Computed values

formula & functional & remark & ΔE of reaction with adsorbates at infinite separation [eV] \\
\hline
decomposition of adsorbed BH$_2$OCH(CH$_2$N(CH$_3$)$_2$)(CH$_3$) to adsorbed BHOCH(CH$_2$N(CH$_3$)$_2$)(CH$_3$) and adsorbed H over Ni(111) & r2SCAN+rVV10//rev-vdW-DF2 & not checked against measurements & -0.30 \\
the reaction cyclo[CH(SiCl2)CHCHCHCH]* → cyclo[CH(SiCl)CHCHCHCH]* + Cl* on Si-terminated ZrSi2(021) (axes c < a < b) & rev-vdW-DF2 & not checked against measurements & -0.63 \\
the reaction Ta(HI)NI3* → TaNI3* + HI* on N-terminated ε-TaN(10-11) & RPBE//rev-vdW-DF2 & this method puts whole depositions too far uphill & -1.52 \\
the reaction AlH3* + ScCl3* → AlH3Cl* + ScCl2* on Al/Sc-terminated Al3Sc(111) & r2SCAN+rVV10//rev-vdW-DF2 & this method puts whole depositions too far uphill & 1.12 \\